First-principles data

Within PET-OMAD-S (machine-learned potential), rhombohedral ordered MgS0.5Te0.5 in R3m, #160 is found to have an elastic constant C44 of 10.15 GPa, a VRH Poisson's ratio of 0.358, a speed of sound (longitudinal, polycrystalline) of 4.369 km s⁻¹, a polycrystalline transverse sound velocity of 2.056 km s⁻¹ and a θ_D^el of 228.2 K.
Within DFT (LDA), tetragonal sodium lanthanum titanate (NaLaTi2O6) in I-42m, #121 (remark: doubtful) is found to have a harmonic average of the effective mass of holes over crystal directions of 1.940 mₑ.
A sheet of In2Ga2SSe3 (+1.5% biaxial strain in its plane) was studied in GLLB-SC (remark: doubtful), where its harmonic average of the effective mass of holes over crystal directions equals 4.525 mₑ.
triclinic Li4AlGa3O8 in P1, #1 (+1.2% (001) biaxial strain) was studied in PET-OMAD-S+D3(BJ) (machine-learned potential), where its ΔE vs. the undeformed cell equals 1.586 meV atom⁻¹ and its average in-plane normal stress (+ tensile, − compressive) equals 2.067 GPa.
Within PBE+SOC, a freestanding sheet of TaMoS4 (uniaxial ΔL/L_0 = +0.5% along the in-plane direction orthogonal to a shortest lattice vector) is found to have a theoretical band gap of 0.00 eV.
Within HSE06@PBE, trigonal ordered Mg0.5Zn0.5Te in P3m1, #156 ((11-20)-plane biaxial strain: +4.5%, cell clamped out of plane) is found to have a theoretical band gap of 1.72 eV.
beta-silver bismuth selenide (+1.6% (10-10) biaxial strain) was studied in DFT-HSE06, where its theoretical direct gap E_g,dir equals 1.357 eV.
monoclinic ordered Ge0.125Si0.875 in C2/m, #12 (+1.5% (010) biaxial strain) was studied in MACE-MPA-0 (machine-learned potential), where its ΔE vs. the undeformed cell equals 5.190 meV atom⁻¹ and its average in-plane normal stress (+ tensile, − compressive) equals 2.588 GPa.
Within EAM (force field), Ta2WMo2 in Fmmm (+1.5% biaxial strain in the (001) plane) is found to have a ΔE vs. the undeformed cell of 8.946 meV atom⁻¹ and an average in-plane normal stress (+ tensile, − compressive) of 5.622 GPa.
Within DFT-PBEsol, monoclinic Pt5NiGe2Si2 in Cm, #8 (-3% (001) biaxial strain) (remark: doubtful: it includes the strain energy of another functional's geometry) is found to have a ΔE vs. the undeformed cell of 35.44 meV atom⁻¹.
Within PET-OMat-S (machine-learned potential), tetragonal ordered HgS0.4Se0.6 in I-4m2, #119 is found to have a min. optical phonon freq. at Γ (imag. as negative) of 21.10 cm⁻¹.
rhombohedral Li2TaNbO6 in R3, #146 ((0001)-plane biaxial strain: +2.4%, cell clamped out of plane) was studied in LAK (remark: doubtful), where its electron band mass equals 1.74 mₑ.
Ag3Cu3Ga2 in P-6m2 was studied in DFT-PBEsol, where its near-Fermi-level density of states (DOS, window half-width ≈ 0.2 eV) equals 0.301 states/eV per atom.
Within PBE+D3(BJ), Li in Im-3m (started as bcc) is found to have a K_0 of 16 GPa. Experiment gives it a bulk modulus of 11.6 GPa (300 K).
Within Stillinger-Weber (force field), monoclinic ordered HgS0.5Se0.5 in Cm, #8 is found to have a volume of 26.6 Å3/atom.
Within DFT-PBE, Sr2ZrHfO6 in Amm2 is found to have a volume of 14.4 Å3/atom.